Simulation summary

lanthanum palladium phosphide LaPdP (P6₃/mmc, hexagonal) by r²SCAN+SOC -> mean density of states in a window of roughly ±0.2 eV centred on EF 0.240 states/eV per atom
lutetium copper silicide LuCu₂Si₂ (I4/mmm, tetragonal), (100) surface, 7.7 Å thick layer by r²SCAN+SOC (remark: doubtful) -> mean density of states in a window of roughly ±0.2 eV centred on EF 0.421 states/eV per atom
zirconium nickel germanide ZrNiGe (Pnma, orthorhombic), (001) surface, 10.9 Å thick layer by LDA -> mean density of states in a window of roughly ±0.2 eV centred on EF 0.678 states/eV per atom
Ru-Rh compound RuRh (P3̄m1, trigonal), (0001) surface, 17.1 Å thick layer by HISS -> mean density of states in a window of roughly ±0.2 eV centred on EF 0.795 states/eV per atom